{"formula": "Sc₅Ga₃N₈", "sg": "P2/m", "xc": "r2SCAN", "remark": "doubtful", "average electron effective mass [m_0]": 0.41}
{"formula": "SrTa₄O₁₁", "sg": "P6₃22", "xc": "r2SCAN", "average electron effective mass [m_0]": 1.70}
{"formula": "La₄SnPbO₁₀", "sg": "P2/m", "case": "uniaxial strain ∥ [010]: +3%", "xc": "HSE06", "average electron effective mass [m_0]": 0.44}
{"formula": "Cd₂SiGeO₆", "sg": "R3̄", "case": "R3̄ ordering, 100% unlike pairs", "xc": "LDA", "average electron effective mass [m_0]": 0.24}
{"formula": "PbMgSe₂", "sg": "Amm2", "xc": "r²SCAN+rVV10", "remark": "doubtful", "average electron effective mass [m_0]": 0.16}
{"formula": "RbAu₂PSe₄", "sg": "I222", "xc": "MVS", "average electron effective mass [m_0]": 0.78}
{"formula": "LiHS", "sg": "Pmc21", "xc": "TASK", "average electron effective mass [m_0]": 0.57}
{"formula": "21R-carborundum", "case": "shear strain of +4.5% between the [11̄00] and [112̄0] directions", "xc": "PBEsol", "average electron effective mass [m_0]": 0.42, "experiment": "unstrained SiC (α, P63mc): electron mass 0.6 m_e (averaged effective mass)"}
{"formula": "willemite-II trisilicon tetranitride", "case": "+1% (001) biaxial strain", "xc": "PBEsol", "average electron effective mass [m_0]": 0.58, "experiment": "Si3N4 (amorphous): electron mass 0.5 m_e (film, approximate value)"}
{"formula": "RbLiH₂Br₂Cl₂", "sg": "C2", "case": "uniaxial strain ∥ [010]: -2.4%", "xc": "PBEsol", "average electron effective mass [m_0]": 0.41}
{"formula": "Ba₄C₂N₄Br₂ICl", "sg": "P1", "xc": "PBEsol", "average electron effective mass [m_0]": 0.46}
{"formula": "LaBiH₂I₄", "sg": "C2/m", "xc": "HSE03", "average electron effective mass [m_0]": 0.52}
{"formula": "C₆H₈N₁₀O₁₀", "sg": "P1̄", "xc": "HISS", "average electron effective mass [m_0]": 4.18}
{"formula": "C₁₄H₁₂Cl₆Si₂", "sg": "P1̄", "xc": "rVV10", "remark": "doubtful: the cell isn't fully relaxed", "average electron effective mass [m_0]": 2.32}
{"formula": "C₁₄H₁₂CoN₂O₁₀", "sg": "P1̄", "case": "at p = 2 GPa", "xc": "rVV10", "remark": "doubtful", "average electron effective mass [m_0]": 1.30}
{"formula": "ferroelectric lithium metatantalate", "xc": "PBEsol", "remark": "doubtful", "average electron effective mass [m_0]": 0.94}
{"formula": "beta-Al2TiO5", "sg": "Cmcm", "case": "+1% uniaxial strain along [001]", "xc": "r2SCAN", "average electron effective mass [m_0]": 2.50}
{"formula": "TiSiO4", "sg": "I-4m2", "xc": "r2SCAN", "remark": "doubtful", "average electron effective mass [m_0]": 1.14}
{"formula": "C₁₈H₁₆N₂O₄", "sg": "P1̄", "case": "-2% (100) biaxial strain", "xc": "r2SCAN", "remark": "doubtful", "average electron effective mass [m_0]": 3.72}
{"formula": "C₂Br₆Zn", "sg": "P2₁/c", "case": "at p = 2 GPa", "xc": "optPBE-vdW", "average electron effective mass [m_0]": 1.02}
{"formula": "C₁₀H₁₀Au₂Cl₂N₂Se₂", "sg": "P1̄", "xc": "rVV10", "remark": "doubtful", "average electron effective mass [m_0]": 4.74}
{"formula": "Li2BaSiO4", "sg": "I-42m", "case": "+2% biaxial strain in the (100) plane", "xc": "PBEsol+D3(BJ)", "average electron effective mass [m_0]": 0.52}
{"formula": "monoclinic yttrium sesquioxide", "sg": "C2/m", "case": "at p = 5 GPa", "xc": "r2SCAN", "average electron effective mass [m_0]": 1.16}
{"formula": "BaAl2GeO6", "sg": "R-3", "xc": "SCAN", "average electron effective mass [m_0]": 0.55}